SevenNet-l3i5 (machine-learned potential) gives YTiNi (Pnma) (remark: doubtful: it relaxed to a cell whose proportions differ from the given one's by over 8%; without LO-TO splitting) a highest zone-center phonon of 229 cm-1.